{"compound": "As₄CdIn₂Sn (102) surface", "space_group": "I-42m", "method": "RPBE", "remark": "relaxed again to a volume 12% larger than its try's", "ΔE_H (RPBE) [eV]": 0.00}
{"compound": "Ru₂SnZn (110) surface", "space_group": "Fm-3m", "method": "RPBE", "ΔE_H (RPBE) [eV]": -0.54, "OH adsorption energy using the revised PBE functional of Hammer, Hansen and Nørskov [eV]": 0.10, "ΔE(*H) − ΔE(*OH) (GGA-RPBE) [eV]": -0.64}
{"compound": "CoCuSb₂Zn₂ (112) surface", "space_group": "I-42d", "method": "RPBE", "remark": "relaxed again to a volume 9% larger than its try's", "ΔE_H (RPBE) [eV]": -0.31}
{"compound": "Co₁₂Cu₂Fe₁₅Ga₃ (001) surface", "space_group": "P4/mmm", "system": "slab: large", "method": "RPBE", "ΔE_H (RPBE) [eV]": -0.32, "ΔE_N (RPBE) [eV]": -1.05, "RPBE adsorption energy difference E_ads(H) − E_ads(N) [eV]": 0.73}
{"compound": "Si₈TaW₃", "space_group": "P4/mmm", "method": "RPBE", "ΔE_H (RPBE) [eV]": -0.30, "OH adsorption energy using the revised PBE functional of Hammer, Hansen and Nørskov [eV]": -1.29, "ΔE(*H) − ΔE(*OH) (GGA-RPBE) [eV]": 0.98}
{"compound": "Mo₆O₁₂Ra (001) surface", "space_group": "C2/m", "method": "RPBE", "ΔE_H (RPBE) [eV]": 0.03}
{"compound": "AgH₃HfZr (001) surface", "space_group": "P4/nmm", "method": "RPBE", "ΔE_H (RPBE) [eV]": 0.02, "ΔE_N (RPBE) [eV]": -0.47, "RPBE adsorption energy difference E_ads(H) − E_ads(N) [eV]": 0.49}
{"compound": "half-Heusler MgNiSb (110) surface", "method": "RPBE", "ΔE_H (RPBE) [eV]": -0.38}
{"compound": "marcasite-type ruthenium diphosphide (101) surface", "space_group": "Pnnm", "method": "RPBE", "ΔE_H (RPBE) [eV]": -0.46}
{"compound": "InNi₂O₄ (311) surface", "space_group": "Fd-3m", "method": "RPBE", "ΔE_H (RPBE) [eV]": -1.10}
{"compound": "AlIn₃Rh₄ (001) surface", "space_group": "P2/m", "method": "RPBE", "ΔE_H (RPBE) [eV]": -0.25}
{"compound": "BiSb₄Y₅", "space_group": "I4/m", "system": "slab: large", "method": "RPBE", "ΔE_H (RPBE) [eV]": 0.86, "CO adsorption energy using the revised PBE functional of Hammer, Hansen and Nørskov [eV]": -0.46, "ΔE(*H) − ΔE(*CO) (GGA-RPBE) [eV]": 1.32}
{"compound": "InO₄V₂ (110) surface", "space_group": "I4₁/amd", "system": "slab: large", "method": "RPBE", "ΔE_H (RPBE) [eV]": 0.20}
{"compound": "V4Si4SbAs3", "space_group": "P4mm", "system": "(001) surface, slab: large", "method": "RPBE", "ΔE_H (RPBE) [eV]": 0.05, "OH adsorption energy using the revised PBE functional of Hammer, Hansen and Nørskov [eV]": 0.39, "ΔE(*H) − ΔE(*OH) (GGA-RPBE) [eV]": -0.34}
{"compound": "NiSr (0001) surface", "space_group": "P6₃/mmc", "system": "slab: large", "method": "RPBE", "ΔE_H (RPBE) [eV]": -0.49, "CO adsorption energy using the revised PBE functional of Hammer, Hansen and Nørskov [eV]": -0.41, "ΔE(*H) − ΔE(*CO) (GGA-RPBE) [eV]": -0.08}
{"compound": "hexagonal tungsten carbide (10-10) surface", "method": "RPBE", "ΔE_H (RPBE) [eV]": -1.35}
{"compound": "STaW (001) surface", "space_group": "P4/nmm", "system": "slab: large", "method": "RPBE", "ΔE_H (RPBE) [eV]": 0.32}
{"compound": "Nb₂Ni₁₄Ta₂TeTi (001) surface", "space_group": "I-4m2", "method": "RPBE", "ΔE_H (RPBE) [eV]": -0.17, "ΔE_S (RPBE) [eV]": 1.61, "RPBE adsorption energy difference E_ads(H) − E_ads(S) [eV]": -1.78}
{"compound": "CsPd₄Te₂ (010) surface", "space_group": "Cmmm", "method": "RPBE", "remark": "relaxed again to a volume 8% larger than its try's", "ΔE_H (RPBE) [eV]": 0.18}
{"compound": "Pd4Cu5Zn", "space_group": "R3m", "method": "RPBE", "ΔE_H (RPBE) [eV]": -0.26}
{"compound": "SiTaTe₄V₃ (011) surface", "space_group": "Ama2", "system": "slab: large", "method": "RPBE", "ΔE_H (RPBE) [eV]": 0.75}
{"compound": "As₆CuGaMgSn₃ (001) surface", "space_group": "P2₁", "method": "RPBE", "ΔE_H (RPBE) [eV]": 0.03}
{"compound": "P₂Ru₂Sr (001) surface", "space_group": "I4/mmm", "system": "slab: large", "method": "RPBE", "ΔE_H (RPBE) [eV]": 0.25}
{"compound": "Ru7Nb3O20", "space_group": "P21/m", "system": "(100) surface, slab: large", "method": "RPBE", "ΔE_H (RPBE) [eV]": 0.25}